DFT results

β-Si3N4(0001) with 6.0 F and 6.0 NH per nm², ligand transfer F* + BCl3 → Cl* + BFCl2, which hands Cl to a top Si atom (originally bonded to 3 N and 1 F), 1.50 nm² cell by r²SCAN+rVV10 => zero-point correction to the activation barrier (from the adsorbed state) -0.01 eV, zero-point correction to the transition-state energy (relative to the separated reactants) 0.01 eV, zero-point correction to the adsorption energy before reaction 0.01 eV, zero-point correction to the reaction energy (from the separated reactants to the separated products) 0.00 eV
Pca2₁ ZrO2 with 3.12% Mg on cation sites, compensated by vacancies on 1.56% of O sites, ε = -3% (biaxial), (001) film, Zr31MgO63 SQS supercell, uniform P reversal, oxygen moving across the cation planes via a Pbcm structure by r²SCAN+rVV10 (remark: not checked against measurements) => switching barrier 89.1 meV per formula unit, energy of the reversed state relative to the start, with the dopants left in place -0.1 meV per formula unit, spontaneous polarization (half the charge switched along c) 63.1 μC/cm²
fluorite calcium fluoride, molybdenum dopant on a calcium site (Mo_Ca) by r²SCAN (remark: this charge state isn't settled) => distance from the Mo atom to its nearest neighbour, F (charge -3) 2.55 Å, displacement of the Mo atom from the lattice site (charge -3) 0.56 Å
molybdenum (Im-3m), Os substituting for Mo at the unstable stacking fault for 1/2[11-1] slip on (112) by r²SCAN (remark: not checked against measurements) => segregation energy (on the site nearest the fault plane, negative if bound) -0.583 eV
amorphous HfO2 with an initial OH coverage of 6.7 nm⁻², after substitution of 0.8 OH/nm² by Cl, reaction OH(surface) + HCl(g) → Cl(surface) + H2O(g), 1.20 nm² slab cell by rev-vdW-DF2//r²SCAN+rVV10 (remark: not checked against measurements; one patch of a glass that a learned potential made) => mean reaction energy (from zero up to this coverage) -0.64 eV
reduced-density amorphous InGaZnO4 (ρ = 5.24 g cm⁻³), O atom (bonded to 2 In and 1 Ga at 1.81 to 2.10 Å), pristine structure from quench run 5 by r²SCAN with semicore states (remark: such values missed their lab check; a learned potential made the glass; the sign means little, as η is near 1) => quadrupole coupling C_Q of ¹⁷O -4.13 MHz
orthorhombic antipolar Hf0.5Zr0.5O2 (space group No. 61, Pbca) containing yttrium on 6.25% of its cation sites and charge-balancing oxygen vacancies on 1.56% of its O sites, on a (111) polar-phase template at +1% epitaxial strain, in its own energetically favored orientation, one Hf15Zr15Y2O63 quasirandom configuration by GGA-PBEsol (remark: not checked against measurements) => energy relative to the polar Pca21 film -8.9 meV per formula unit
CH3N(CH2)CH2CN(CH3)CH3/Co(0001) by optB88-vdW//rev-vdW-DF2 (remark: the same calculation in rev-vdW-DF2 missed its lab check) => formation energy (against CH4(g), NH3(g) and H2(g)) 5.43 eV
amorphous In-Ga-Zn-O (In:Ga:Zn = 4:2:3), O atom (bonded to 2 In and 1 Ga; 2.46 Å from the defect) at an O vacancy (charge +2; the missing O was bonded to 1 In, 2 Ga and 1 Zn; nearest metals In at 2.2 Å, Ga at 2.2 Å, Ga at 2.4 Å, Zn at 3.1 Å and Ga at 3.2 Å) by LAK on r²SCAN geometries (remark: such values missed their lab check; a learned potential made the glass; the structure isn't a minimum in HSE06) => quadrupole coupling C_Q of ¹⁷O 5.27 MHz
Al/Ni-terminated NiAl(110): Al(Me-amd)(C2H5)2* -> Al(C2H5)2* + Me-amd*, Me-amd: N,N'-dimethylacetamidinate by optB88-vdW//rev-vdW-DF2 (remark: this method puts whole depositions too far uphill) => reaction energy (each species adsorbed separately) 0.15 eV
CH4* → CH3* + H* on the Al-terminated θ-CuAl2(001) surface by optB88-vdW//rev-vdW-DF2 (remark: the same calculation in rev-vdW-DF2 missed its lab check) => activation barrier from the adsorbed reactant 1.49 eV, energy of the transition state relative to the gas-phase reactant 1.33 eV
iPr-amd adsorbed on Ni-terminated δ-Ni2Si(100) (axes b < a < c), iPr-amd: N,N'-diisopropylacetamidinate by RPBE//rev-vdW-DF2 (remark: the same calculation in rev-vdW-DF2 missed its lab check) => formation energy (against CH4(g), NH3(g) and H2(g)) 8.36 eV
RuSi (Pm-3m) by r²SCAN+rVV10 on rescaled r²SCAN geometries => formation energy -0.66 eV/atom; vs observed: RuSi (phase not stated): formation enthalpy = -67 kJ/mol (298 K)
Ni2LiSi (Fm-3m), structure optimized with r2SCAN by r²SCAN + Boltzmann transport with a constant mean free path (remark: this method missed its lab check; the bands' parts of the mean Hall coefficient nearly cancel, so unequal scattering could change even its sign) => ordinary weak-field Hall coefficient at 295 K (negative if electron-like) 0.114 ×10⁻¹⁰ m³/C
α-alumina, interstitial hydrogen (H_i), total spin moment of 1 μB in the 0 charge state and 0 μB in the -1 charge state by DD-r²SCAN (remark: one charge is never the lowest (negative U); such values missed their lab check) => vertical emission energy if radiative (electron capture at charge 0) 1.48 eV, vertical photoionization energy (electron release from charge -1) 6.81 eV, vertical emission energy if radiative (hole capture at charge -1) 3.34 eV, vertical photoionization energy (hole release from charge 0) 8.67 eV
monolayer PtSe2 sliding on monolayer ZrS2 from the antiparallel AbC AcB to the antiparallel AbC BaC configuration, stacking order: bottom → top, anions: uppercase, in-plane lattices: strained to match by DFT-LDA (remark: not checked against measurements; the LDA lacks long-range dispersion) => interlayer binding energy (in AbC AcB stacking) 12.86 meV/Å²
hydrogen-passivated silicon (110) surface outside the reaction site, reaction GaCl3(g) → GaCl2* + Cl* (dissociative adsorption) at two bonded surface atoms (bare Si and bare Si), in-plane supercell area 1.25 nm² by HSE06-D3(BJ)//r²SCAN+rVV10 (remark: not checked against measurements) => reaction energy (from the separated reactants to the product) -3.01 eV
ZnSe (F-43m), slip by 1/6[11-2] on (111), in the glide set, with 10×10²⁰ free holes per cm³ by r²SCAN (remark: not checked against measurements) => unstable stacking fault energy (relaxed only along the normal) 625 mJ/m², fraction of the slip at the energy's maximum (relaxed only along the normal) 0.5, greatest restoring stress (relaxed only along the normal) 9.33 GPa, fault energy after the whole slip (relaxed only along the normal) 20.0 mJ/m²
Ge(OH)4 + C2H5NO2 = Ge(C2H4NO2)(OH)3(H2O) (aqueous), ligand, in any protonation state: glycinate by r²SCAN-D4/SMD//B3LYP-D4 with no outer waters (remark: not checked against measurements, and ωB97M-V/SMD's mean absolute error on binding constants is 8.1 log units) => log10 of the equilibrium constant at 25 °C -2.1
H interstitial in amorphous In-Zn-O (In:Zn = 1:1), in charge state -1, with hydrogen bound to three zinc atoms (1.70, 1.71, 2.13 Å) and 2.60 Å from the nearest oxygen by r²SCAN (remark: a learned potential made the glass; this method's wavenumbers just missed their lab check) => highest harmonic wavenumber of H 1340 cm-1, Bader charge of H -0.44 e
gas-phase EI fragmentation GaFCl + e⁻ → [GaCl]⁺ + F + 2e⁻ by PBE0-D3(BJ)//ωB97X-D3(BJ) (remark: not checked against measurements) => thermochemical threshold energy at 0 K 12.87 eV
bare W(110) slab, reaction Ru(EtCp)2 → Ru(EtCp)* + EtCp* (Ru(EtCp)2 = bis(ethylcyclopentadienyl)ruthenium) at a full inhibitor layer of butylphosphonic acid (bound by BuPO3H2 → PC4H10O3* + ½ H2; 5.4 per nm²), less one molecule per cell,, 1.48 nm² periodic slab, gas held at 10 Pa by transition-state theory on r²SCAN+rVV10 (remark: not checked against measurements; from a constrained structure, not a true saddle; the final products' energy is unknown; the inhibitors move aside, over an unknown barrier; the reference layer relaxed to a lower form; with estimated vibrations) => log10 of the net rate per site in s⁻¹, ignoring competing reactions (150 °C) -106.1, log10 of the net rate per site in s⁻¹, ignoring competing reactions (250 °C) -86.2, log10 of the net rate per site in s⁻¹, ignoring competing reactions (350 °C) -72.6
reaction Ru(cod)* + O* → Ru(cyclo[CCH2CH2CHCHCH2CH2CH])* + OH* on Ru(0001), cod: 1,5-cyclooctadiene by harmonic transition-state theory on RPBE//rev-vdW-DF2 => log10 of the forward rate constant in s⁻¹ (200 °C, per site at unit coverages) 0.4, log10 of the forward rate constant in s⁻¹ (300 °C, per site at unit coverages) 2.6, log10 of the forward rate constant in s⁻¹ (400 °C, per site at unit coverages) 4.1, log10 of the backward rate constant in s⁻¹ (300 °C, per site at unit coverages) 7.4
isolated system of two neutral tin atoms, lowest state found, referenced to the free atoms by scalar-relativistic Hartree-Fock (remark: not checked against measurements) => interaction energy (1.4 Å apart) 51.43 eV, interaction energy (1.5 Å apart) 34.26 eV, interaction energy (1.6 Å apart) 23.01 eV, interaction energy (1.8 Å apart) 10.46 eV, interaction energy (2 Å apart) 4.368 eV, interaction energy (2.2 Å apart) 1.270 eV